Simulation summary

Within HSEsol, SrCu₂S₂ (I4/mmm, tetragonal) is found to have a calculated E_gap of 2.00 eV.
Sr₄Fe₂O₇ (C2/m, monoclinic) was studied in r2SCAN+U, where its cell volume per atom equals 14.2 Å^3/atom.
Within r²SCAN, KScCl₂F₂ (P4/mmm, tetragonal) is found to have a net spin moment of 0.00 μB/atom.
AgFeSe₂ (Pna2₁, orthorhombic) was studied in r2SCAN+rVV10, where its energy of the lowest non-altermagnetic order relative to the lowest altermagnetic order equals 85.9 meV per magnetic atom, its avg. altermagnetic splitting ΔE_avg equals 0.015 eV and its maximum altermagnetic splitting ΔE_max equals 0.15 eV.
Ru8B7P (Pmm2) was studied in r²SCAN, where its formation energy per atom equals -0.35 eV/atom.
In experiments on BaGe2S5 (cubic, Fd-3m), the density is 3.48 g/cm³. BaGe₂S₅ (P31m, trigonal) was studied in r2SCAN+rVV10, where its volumetric mass density equals 3.81 g/cc, its signed distance to the hull of all other phases (positive above) equals 32 meV per atom and its cohesion energy equals 4.19 eV/atom.
Pb4MnS5 (Pmmn) was studied in r²SCAN, where its volumetric mass density equals 6.57 g/cc, its signed distance to the hull of all other phases (positive above) equals 39 meV per atom and its cohesion energy equals 3.64 eV/atom.
Within r2SCAN+rVV10, K2Sc2GeS5 (R3m) is found to have a calculated E_gap of 1.36 eV.
LiSrN2 (Amm2) was studied in r²SCAN, where its volumetric mass density equals 3.85 g/cc, its signed distance to the hull of all other phases (positive above) equals 166 meV per atom, its cohesion energy equals 3.67 eV/atom and its electronic DOS g(EF) equals 0.32 per eV per atom.
Within PBEsol+DMFT at 600 K, Li₃MnN₂ (Ibam, orthorhombic) (double counting: following, kelvin: 600) is found to have a magnetic-ion contribution to the states at the poorer edge of the DMFT gap (0 if there is no gap or a wide band sets it) of 0.0 %.
La₂Ru₂In (P4/mbm, tetragonal) (without spin polarization) was studied in r²SCAN, where its cell volume per atom equals 23.5 Å^3/atom.
Within HSE06, CsNbF₆ (F4̄3m, cubic) is found to have a formation energy per atom of -3.28 eV/atom.
Within r2SCAN+U, Cs₃NiO₂(O₂)₂ (P1̄, triclinic) is found to have a calculated lowest direct bandgap of 0.64 eV.
Within GGA-PBE, Ba₂NBr (R3̄m, rhombohedral) is found to have a volumetric mass density of 5.14 g/cc, a signed distance to the hull of all other phases (positive above) of -84 meV per atom and a cohesion energy of 3.82 eV/atom.
Within r²SCAN, Ti₅Mn₇H₃ (P3, trigonal) is found to have a net spin moment of 0.62 μB/atom.
Within LDA, KNbF₆ (P3̄1c, trigonal) (compare: structure) is found to have a calculated Kohn–Sham gap in the local-density approximation (LDA) of 5.85 eV.